First-principles data

Calculations on a nearest-neighbor V_O–Al_Si pair in HfSiO4 (hafnium orthosilicate) (space group I41/amd, tetragonal) (charge 0, spin 1/2, about Cs symmetry, nucleus: Hf with 7 O at 2.06 to 2.21 Å, 3.05 Å from the atom with the most spin) with DFT-HSE06 yield a N↑ − N↓ in the atom's Voronoi cell of 0.089 electrons, a l = 0 projected spin population in the atom's PAW sphere of 0.001 electrons, a PAW-sphere p spin population of the atom of 0.002 electrons and a d-projected spin magnetization within the atom's PAW sphere of 0.046 electrons.

Calculations on an O atom (bonded to 2 In and 2 Zn; 3.44 Å from the defect) at an O vacancy with one H 3.5 Å away (charge -1; as H on metal; the missing O was bonded to 1 In and 2 Ga; the metals nearest to the vacant site are In at 1.5 Å, Ga at 1.7 Å, In at 2.6 Å, Ga at 2.9 Å and Ga at 3.2 Å) in In-Ga-Zn oxide (amorphous, 1:2:1 metal atomic ratio) with HSE06 on r2SCAN geometries (remark: such values missed their lab check; a learned potential made the glass; metals trap two of the electrons, and in HSE06 such forms are almost never as stable as charge +1) yield an electric quadrupole coupling constant C_Q of the O-17 nucleus of -2.21 MHz.

With ωB97M-V/C-PCM//B3LYP-D4, we obtain for the reaction Si(OH)3-OHf(OH)3 + H3PO4 (aqueous Si–O cleavage, Hf silicate cluster model) (3 further explicit waters, etchant at 1 mol/L, associative path) (remark: this method missed its lab check; the metal has fewer neighbors than in many solids, so may react far more easily than its film; the metal may hold too few waters; forms with a further bridge, which can be much lower, were left out) a Δ‡G at 25 °C (greatest increase from the reactants or any preceding local minimum) of 83.7 kJ mol⁻¹ and a common logarithm of the transition-state theory (TST) rate per bond per second in 1 molar etchant at 25 °C of -1.9.

Calculations on randomly placed Zn atoms on Al sites in Al3Sc (space group Pm-3m) (2.9 per 100 lattice sites, or 4% of the Al sites, atoms at rest, averaged over directions) with r2SCAN + Kubo-Greenwood on PBEsol geometries (remark: the extrapolation to zero broadening is over 20% unsure) yield a ρ_res of 2.9 μΩ·cm and a ρ_res/c (c = defect concentration) of 1.0 μΩ cm per % of sites.

Calculations on the gas-phase oxidative addition NiCl2 + N2H4 → Ni(NH2)2Cl2 with ωB97M-V//ωB97X-D3(BJ) (remark: this method missed its lab check on activation energies; spin-contaminated) yield an enthalpy of the activated complex at 298 K relative to the separated-reactant asymptote (triplet route, elementary step 2 of 2) of 92.1 kJ mol⁻¹.

Calculations on Rh_i in beta-trisilicon tetranitride (charge +1, spin 1, about S6 symmetry, nucleus: Si with 4 N at 1.71 to 1.76 Å, 2.81 Å from the atom with the most spin, mean of 6 alike) with r2SCAN on HSE06 geometries (remark: the isotropic part lacks core polarization) yield a ²⁹Si a_iso of 0.87 MHz and an anisotropic ²⁹Si hyperfine constant b (A∥ = a + 2b) of -0.56 MHz.

Calculations on a Hf atom (bonded to 6 O at 2.02 to 2.16 Å; 2.3 Å from the defect's centre; 6.5 Å into the orthorhombic Hf0.5Zr0.5O2 from the interface) at an O vacancy (charge +2; 5.9 Å into the orthorhombic Hf0.5Zr0.5O2 from the interface) in a stack of (100)-oriented orthorhombic Hf0.5Zr0.5O2 on amorphous SiO2 with HSE06 ΔSCF (remark: atoms' shifts narrowly missed their lab check; one small model of the interface; the alloy is an ordered stand-in; the frozen core made Hf's shifts 21% too large in test molecules) yield a Hf 4f BE shift with respect to the mean line of pristine o-Hf0.5Zr0.5O2 of 0.36 eV.

Calculations on a surface Cu atom (bonded to 9 Cu, and to Al of the adsorbate; 0.1 Å below the adsorbate-free surface's top heavy atom) beside intact adsorbed Al(OMe)3 on Cu(111) (clean surface) (coverage 1.14 per nm²) with PBEsol ΔSCF on r2SCAN+rVV10 geometries (remark: its lab check passed, but had no case like this) yield an E_B(Cu 2p3/2) (E_F = 0, calibrated to one experimental line) of 932.97 eV and a Cu 2p3/2 binding energy shift relative to the substrate peak of 0.16 eV.

Calculations on O on P's site next to interstitial H in zinc-blende InP (space group F-43m) (charge +2, Cs symmetry, local vibrational mode: the 4th highest of 5, in a phonon gap) with DFT-r2SCAN (remark: the structure may be metastable in r2SCAN) yield a mode kinetic energy fraction on the defect O of 0.72, a KE(In)/KE(mode) for In at 2.29 Å from defect O (higher ratio of 2 such atoms) of 0.09, a proportion of the vibrational mode's kinetic energy carried by an In neighbour 2.29 Å away from the O of the defect (lesser share of 2 such neighbours) of 0.09 and a vibration angle of the defect's O atom from a ⟨100⟩ direction of 19 °.

With DFT-r2SCAN, we obtain for a nearest-neighbor N_S–C_S pair in molybdenite (molybdenum(IV) sulfide) (space group P63/mmc, hexagonal) (2H polytype, at the measured lattice, charge -1, C3v symmetry) a d(C–N) at the defect of 1.569 angstrom and a total magnetic moment (spin contribution) of 0 μ_B.

Calculations on an O atom (bonded to 2 In and 1 Ga; 2.51 Å from the defect) at interstitial H (charge +1; as a hydroxyl; nearest metals Ga at 2.4 Å, Ga at 2.7 Å, Ga at 2.7 Å, Ga at 3.4 Å and In at 3.5 Å) in In-Ga-Zn oxide (amorphous, 2:3:1 metal atomic ratio) with DFT-r2SCAN (remark: such values missed their lab check; a learned potential made the glass) yield an electric quadrupole coupling constant C_Q of the O-17 nucleus of 6.42 MHz and an electric field gradient asymmetry parameter of 0.33.

Calculations on C_O with an additional F near the a-SiO2/a-InGaZnO4 interface, model 2 (3.7 Å into the amorphous InGaZnO4 from interface 1) with DFT-HSE06 (remark: one site in one model; shallow levels aren't counted; includes a wider rearrangement of the stack) yield a charge state stable throughout the band gap of amorphous InGaZnO4 of 5 e.

With HSE06 on r2SCAN geometries (VASP), we obtain for I on Se's site at the I2 stacking fault on (0001) in CdSe (cadmium(II) selenide) (space group P63mc, hexagonal) (charge +1) (remark: not checked against measurements; uncertain by about 0.01 eV from the potential step across the fault) a dopant segregation energy at the site closest to the fault plane, taken from the side of the polar fault with the lower dopant energy, negative values meaning segregation is favored of 0.012 eV and a minimum segregation energy over sites near the planar fault, for the side of the polar fault on which the defect has the lower energy, negative if bound to the fault of -0.004 eV.

Calculations on an O atom (bonded to 1 Ga and 2 Zn; to 1 In, 1 Ga and 1 Zn without the defect; 2.76 Å from the defect) at interstitial H (charge -1; as H on metal; nearest metals Zn at 1.7 Å, In at 1.9 Å, Zn at 2.6 Å, In at 3.2 Å and In at 3.3 Å) in amorphous In-Ga-Zn oxide (In:Ga:Zn = 5:1:3) with DFT-r2SCAN (remark: such values missed their lab check; a learned potential made the glass; usually not the lowest form at this charge; includes a lasting rearrangement of the glass) yield an electric quadrupole coupling constant C_Q of the O-17 nucleus of 4.45 MHz and an electric field gradient asymmetry parameter of 0.87.

Calculations on an As dangling bond (backed by two Ga and one Al) with added SH near the interface of Al2O3 on As-terminated GaAs(001) (1.0 Å into the GaAs from interface 2, the lower As-terminated (001) face of GaAs against Al2O3) with DFT-r2SCAN (remark: one site in one model; the passivant also bonds to other atoms; this method missed its lab check) yield a sulfur-hydrogen bond length, charge state 0 of 1.359 angstrom, a ν̃_harm(S-H), charge state 0 of 2424 cm^-1, an anharmonic S–H stretching frequency, charge state 0 of 2251 cm^-1, a harmonic S–²H stretching frequency, charge state 0 of 1740 cm^-1 and an anharmonic S-D stretch wavenumber at charge state 0 of 1652 cm^-1.

With DFT-r2SCAN, we obtain for an O atom (bonded to 3 In and 1 Ga; 3.08 Å from the defect) at an O vacancy (charge 0; the missing O was bonded to 3 In; nearest metals In at 1.7 Å, In at 2.1 Å, In at 2.5 Å, In at 3.1 Å and In at 3.1 Å) in amorphous In-Ga-Zn oxide (In:Ga:Zn = 4:1:1) (remark: not checked against measurements; a learned potential made the glass; it may ionize in a larger cell; with the core hole its sign may differ) an initial-state contribution to the O 1s binding energy shift from the average over O atoms in the defect-free film of -0.12 eV and an O 1s binding energy shift in the initial-state approximation, relative to the same atom without the defect of 0.22 eV.

Calculations on the reaction Sc* + NMe3(g) → Sc(NMe3)* at a top Sc atom (originally bonded to 5 F) on ScF3(100) at its fivefold site (1.62 nm² cell) with ωB97M-V//r2SCAN+rVV10 (remark: not checked against measurements; includes a rearrangement of the surface) yield a reaction energy of the ligand's uptake of -1.81 eV.

Calculations on a C atom (in C5HF6O2; bonded to O and 2 C; one of 2 alike) of reacted hexafluoroacetylacetone (enol) (split into C5HF6O2 (on In) and H (on O)) on (111) facet of In2O3 in the bixbyite structure, hydroxylated to 3.4 bridging OH per nm² (coverage 0.56 per nm²) with r2SCAN ΔSCF on r2SCAN+rVV10 geometries (remark: its lab check passed, but had no case like this; other products may be lower; less sure, as electrons probably drifted into a level that the hole pulls down) yield a C 1s binding energy (referenced to the vacuum level of the adsorbate-free surface, calibrated to one measured line) of 291.79 eV.

With RPBE, we obtain for Co diffusion in bulk hcp Ru (remark: the same calculation in r2SCAN missed its lab check) an energy of substitutional Co above the most favourable Co configuration there of 0.00 eV and a ΔE(Co_Ru–V_Ru) vs. the lowest-energy Co configuration there of 2.64 eV.

Calculations on the reaction La-O + HCl → La-Cl + H-O of one molecule with one La-O bond in amorphous-phase La2O3 (mean over 3 typical bonds) with rev-vdW-DF2 on r2SCAN+rVV10 geometries (remark: the same calculation in r2SCAN+rVV10 missed its lab check on reaction energies; a learned potential made the glass; the search is unsure in glasses with a metal; at some sites the attacked bond doesn't fully break; at some sites it includes a lasting rearrangement of the glass) yield a ΔE_r with respect to the isolated gas molecule and the empty glass host (exothermic if < 0) of -1.39 eV.

With RPBE, we obtain for Co (space group P63/mmc) (in tension along [2-1-13], other stresses relaxed) (remark: past the first instability in PBEsol) a true stress at 8.8% tensile strain of 15.0 GPa, a true stress at 10% tensile strain of 15.5 GPa, a true stress at 11.2% tensile strain of 15.2 GPa and a true stress at 12.5% tensile strain of 12.6 GPa.

With r2SCAN+rVV10, we obtain for polar orthorhombic Hf0.5Zr0.5O2 (space group Pca2₁) (clamped to the polar phase's (101) plane at 0% biaxial strain, in its own lowest orientation, one quasi-random Hf16Zr16O64 cell) (remark: not checked against measurements) a calculated bandgap of 4.6 eV.

Calculations on a perovskite cell of 8 SrZrO3 units with 2 of its zirconium atoms replaced by hafnium (one quasi-random cell, stress-free, space group P21/m, pseudocubic axes a ≤ b ≤ c, single domain at 0 K and fixed strain) with r2SCAN+rVV10 with PBEsol's Born charges and ε∞ (remark: this method missed its lab check) yield an average static permittivity ⟨ε_s⟩ of 32.5, a static relative permittivity along the a axis of 34.0, a static dielectric constant along b of 31.6 and a static dielectric constant along c of 32.0.

With DD-PBE0 on r2SCAN geometries, we obtain for an extra Rh atom in amorphous AlN (charge +2, Fermi level at mid-gap, mean over cells' lowest sites) (remark: not checked against measurements; a learned potential made the glass; charge or spin leaves the guest in some cells) a solution energy (atomic Rh reference) of -1.86 eV.

Calculations on a nearest-neighbor V_Si–P_Ge pair in zinc blende SiGe (an ordered alloy, net spin 0 μB at charge +1 and 1 μB at charge 0) with DFT-r2SCAN (remark: one charge would lose its carrier to a band; this method missed its lab check) yield a (+/0) charge transition level above the VBM of -0.02 eV and a (+/0) charge transition level below the CBM of 0.79 eV.

With harmonic transition-state theory on r2SCAN+rVV10//rev-vdW-DF2, we obtain for the reaction RhO(hfac)* → Rh(hfac)* + O* on Rh(100) (hfac: hexafluoroacetylacetonate) (remark: the same calculation in rev-vdW-DF2 missed its lab check on barriers; a bond is so stretched that an adsorbate may be little more than its pieces) a 300 °C reverse rate constant per site at unit coverages, log10(k/s⁻¹) of 9.2.

Calculations on the reaction P=O + HCl → P(Cl)-OH of one molecule with one P=O bond in borophosphosilicate glass (Si28B6P4O75, B:P:Si = 3:2:14) (at one 1.45 Å bond picked as typical, with the attacked P bonded to O at 1.45, O at 1.57, O at 1.57 and O at 1.58 Å, and the double bond's O to 1 P, at the transition state) with r2SCAN+rVV10 (remark: the glass is a bond-switching model) yield a partial-Hessian imaginary frequency (remaining host atoms fixed) of 18 cm^-1, a distance from the attacked P to the double bond's O of 1.62 angstrom, a d(P–Cl) between the attacked atom and the Cl from the molecule of 2.18 angstrom, a separation between the incoming molecule's Cl and the transferred H of 2.28 angstrom and a d(O_double bond–H_transferred) of 0.97 angstrom.

With LC-ωPBE-D3(BJ)/SMD//B3LYP-D4, we obtain for the aqueous cleavage of the Ge-O bond of Ge(GeH3)(OH)2-OGeH3 (a cluster model of germanium's native oxide) by water (3 further explicit waters, in pure water, an alternative to the lowest path found, associative path) (remark: this method missed its lab check) a Δ‡G at 25 °C (greatest increase from the reactants or any preceding local minimum) of 93.0 kJ mol⁻¹.

With DFT-r2SCAN, we obtain for a Ga atom (neighbours O at 1.95, 1.96, 1.99 and 2.02 Å; nearest metal Ga at 2.99 Å; 1.83 Å from the defect) with the most spin in its sphere at an O vacancy holding one H (charge 0; as H on metal; the missing O was bonded to 3 Ga; nearest metals Ga at 1.8 Å, Ga at 2.1 Å, Ga at 2.1 Å, In at 3.2 Å and Ga at 3.4 Å) in amorphous indium gallium oxide with an atomic In:Ga ratio of 1:5 (remark: a learned potential made the glass; it may ionize in a larger cell; this form is never the stable one in HSE06) a site-projected s spin magnetisation (PAW sphere) of 0.096 electrons, an atomic p spin population (PAW sphere) of 0.067 electrons and a d spin density integrated over the atom's PAW sphere of 0.013 electrons.

Calculations on gaseous Si(tBu)Cl3 (name: (tert-butyl)trichlorosilane) with CCSD(T)//ωB97X-D3(BJ) yield an adiabatic EA of 0.15 eV.

Calculations on the band of the Hf-O stretch of O bonded to Hf and Si (mixed with the motion of the slab's own bonds; Si-O stretch of O bonded to Hf and Si; one mode per cell) at the reacting site after the step O-H* + Hf(NEtMe)4 → O-Hf(NEtMe)3* + HNEtMe on (OH + H)/Si(100)-(2×1) with one pair on every dimer and all pairs oriented alike along the row (1.2 nm² cell) with rev-vdW-DF2 (remark: the product may have lower forms) yield an avg. bond length (stretching bonds) of 1.970 angstrom.

With HISS, we obtain for a near-interfacial V_Si center in a SiO2-on-Si(111) stack (4.0 Å into the Si from interface 1, at a site bonded to 4 Si) (remark: one site in one model; a nearby site is lower; a lower state of another sort isn't counted; the same calculation in HSE06 missed its lab check) a +1/0 trap level above the silicon valence band edge of 0.13 eV and a 0/-1 trap level above the silicon valence band edge of 1.05 eV.